| Compound | System | Functional | Remark | Result |
|---|---|---|---|---|
| α-cristobalite SiO2(101) surface with 4.9 single silanol groups per nm² | C atom (in C9H24N3Zr; bonded to 3 H and N; 3.9 Å above the adsorbate-free surface's top heavy atom; one of 2 alike) of the adsorbed product of the step O-H* + Zr(NEtMe)4 → O-Zr(NEtMe)3* + HNEtMe, surface concentration Γ = 0.61 nm⁻² | r2SCAN ΔSCF on r2SCAN+rVV10 geometries | not checked against measurements; the product may have lower forms | C 1s BE shift relative to the average over 4 C atoms with 3 H and one N neighbor in free Zr(NEtMe)4 molecules -0.11 eV; initial-state part of the C 1s shift (relative to C bonded to 3 H and N in gaseous Zr(NEtMe)4, a mean over 4 such atoms) 0.31 eV; final-state (screening) part of the C 1s shift (relative to C bonded to 3 H and N in gaseous Zr(NEtMe)4, a mean over 4 such atoms) -0.42 eV |
| amorphous HfO2 surface at a coverage of 6.7 OH per nm² | C atom (bonded to H and 2 C; one of 4 alike) of intact adsorbed benzotriazole, surface concentration Γ = 0.84 nm⁻² | HSE06 ΔSCF on r2SCAN+rVV10 geometries | not checked against measurements; one small patch, and a learned potential made the glass | core-level C 1s binding-energy shift (relative to C bonded to H and 2 C in gaseous benzotriazole, a mean over 4 such atoms) -0.74 eV |
| amorphous Al2O3 with 7.2 OH per nm² | C atom (in a molecule with no bond to the surface; bonded to H, 2 C and Ru; C-C 1.44 to 1.52 Å, C-Ru 2.15 Å; one of 4 alike) of intact adsorbed (benzene)(1,3-cyclohexadiene)ruthenium, coverage 0.90 per nm² | r2SCAN ΔSCF on r2SCAN+rVV10 geometries | not checked against measurements; one small patch, and a learned potential made the glass; the surface is metastable, as it has a lower form | core-level C 1s binding-energy shift (relative to C bonded to H, 2 C and Ru in gaseous Ru(C6H6)(chd), a mean over 4 such atoms) -0.82 eV; initial-state part of the C 1s shift (relative to C bonded to H, 2 C and Ru in gaseous Ru(C6H6)(chd), a mean over 4 such atoms) 0.08 eV; final-state (screening) part of the C 1s shift (relative to C bonded to H, 2 C and Ru in gaseous Ru(C6H6)(chd), a mean over 4 such atoms) -0.90 eV |
| bare Mo(110) surface | C atom (bonded to H, 2 C and Ru; one of 3 alike) of intact adsorbed (benzene)(1,3-cyclohexadiene)ruthenium, surface concentration Γ = 0.89 nm⁻² | PBEsol ΔSCF on r2SCAN+rVV10 geometries | not checked against measurements; partly dissociated, with a bond stretched by over 18%; a charge-transfer final state, so the main line may lie higher | core-level C 1s binding-energy shift (relative to C bonded to H, 2 C and Ru in gaseous Ru(C6H6)(chd), a weighted mean over 8 such atoms, after adding the adsorbate-free surface's work function) -0.66 eV |
| clean m-ZrO2(-111) | C atom (bonded to 2 H, C and Ga; C-C 1.53 Å, C-Ga 1.99 Å) of intact adsorbed GaEt3, surface concentration Γ = 0.75 nm⁻² | PBEsol ΔSCF on r2SCAN+rVV10 geometries | not checked against measurements | C 1s binding energy shift referenced to C bonded to 2 H, C and Ga in gaseous triethylgallium -1.27 eV |
| OH- and H-passivated Si(100)-2×1 (one of each per dimer, OH lining one side of the row and H the other) | C atom (in C6H16HfN2; bonded to 3 H and N; one of 2 alike) of the adsorbed product of the step O-H* + O-Hf(NEtMe)3* → (O)2Hf(NEtMe)2* + HNEtMe (earlier: Hf(NEtMe)4 binds at O-H and loses NEtMe as HNEtMe), surface concentration Γ = 0.85 nm⁻² | r2SCAN ΔSCF on r2SCAN+rVV10 geometries | not checked against measurements; the surface is metastable, as it has a lower form; the product may have lower forms | C 1s binding-energy shift relative to gas-phase Hf(NEtMe)4 (C bonded to 3 H and N), averaged over 4 atoms of this kind -0.47 eV; ΔBE_initial(C 1s) vs. C bonded to 3 H and N in gas-phase Hf(NEtMe)4, 4-atom mean 0.28 eV; final-state part of the C 1s binding-energy shift vs. the mean of 4 C atoms bonded to 3 H and N in gas-phase Hf(NEtMe)4 -0.75 eV |
| Ru(0001) surface with a monolayer of hydrogen adsorbed at fcc hollow sites | C atom (bonded to 3 H and N; one of 8 alike) of intact adsorbed Zr(NMe2)4, surface concentration Γ = 0.99 nm⁻² | r2SCAN ΔSCF on r2SCAN+rVV10 geometries | not checked against measurements; partly dissociated, with a bond stretched by over 18%; a bond of the surface opens | core-level C 1s binding-energy shift (relative to C bonded to 3 H and N in gaseous Zr(NMe2)4, a mean over 8 such atoms, after adding the adsorbate-free surface's work function) -0.63 eV; initial-state part of the C 1s shift (relative to C bonded to 3 H and N in gaseous Zr(NMe2)4, a mean over 8 such atoms, after adding the adsorbate-free surface's work function) 1.00 eV; final-state (screening) part of the C 1s shift (relative to C bonded to 3 H and N in gaseous Zr(NMe2)4, a mean over 8 such atoms, after adding the adsorbate-free surface's work function) -1.63 eV |
| clean β-Si3N4(0001) slab | C atom (in C8H19N2Si; bonded to N and 3 C; one of 2 alike) of reacted SiH2(NHtBu)2 (split into C8H19N2Si (on N and Si), H (on Si) and 2 × H (on N)), surface concentration Γ = 0.67 nm⁻² | r2SCAN ΔSCF on r2SCAN+rVV10 geometries | not checked against measurements; the surface is metastable, as it has a lower form; other products may be lower | core-level C 1s binding-energy shift (relative to C bonded to N and 3 C in gaseous SiH2(NHtBu)2) 0.10 eV; initial-state part of the C 1s shift (relative to C bonded to N and 3 C in gaseous SiH2(NHtBu)2) 1.17 eV; final-state (screening) part of the C 1s shift (relative to C bonded to N and 3 C in gaseous SiH2(NHtBu)2) -1.07 eV |